Q: What does hybrid DFT (HSE06) give for interstitial H in the Al2O3/Ge(001) interface region (5.8 Å into the amorphous Al2O3 from interface 2, the lower (001) face of Ge against Al2O3, bonded to 1 O at charge +1, bonded to 2 Al at charge -1) (remark: one site in one model; shallow levels aren't counted; includes a wider rearrangement of the stack)?
A: The charge state stable for all Fermi levels in the Ge band gap is 1 e.

Task: estimate the DFT (r2SCAN) result for interstitial H in the HfO2/Ge(001) interface region (3.8 Å into the amorphous HfO2 from interface 1, the upper (001) face of Ge against HfO2, bonded to 1 O at charge +1, bonded to 3 Hf at charge -1) (remark: one site in one model; shallow levels aren't counted; includes a wider rearrangement of the stack; its depth differs with its charge).
Answer: charge state stable for all Fermi levels in the Ge band gap 1 e

Task: estimate the HISS result for a Ge dangling bond (backed by three Ge) with added F near the interface of SiO2 on Ge(001) (1.0 Å into the Ge from interface 2) (remark: one site in one model; shallow levels aren't counted; a lower structure may be missing).
Answer: charge state stable for all Fermi levels in the Ge band gap 0.00 e

Task: estimate the DFT (r2SCAN) result for a V_O–2H complex near the GeO2/Ge(001) interface (0.4 Å from interface 1 on the amorphous GeO2 side) (remark: one site in one model; shallow levels aren't counted).
Answer: charge state stable for all Fermi levels in the Ge band gap 0.00 e